## Zr2WTi2C5 [No. 166], under 16 GPa pressure
r2SCAN results
lattice constant a: 3.115 Å
lattice constant c: 76.40 Å
density: 8.101 g/cm³
mean distance to the nearest neighbour: 2.180 Å
shortest distance from W to its first shell of neighbours: 2.160 Å
longest distance from W to its first shell of neighbours: 2.168 Å